First-principles data

formula & space group & functional & surface energy σ [J m-2] \\
\hline
PtICl(11-20) surface & No. 166 & r2SCAN+rVV10 & 0.15 \\
LiPt$_3$(211) surface & No. 221 & r2SCAN & 1.83 \\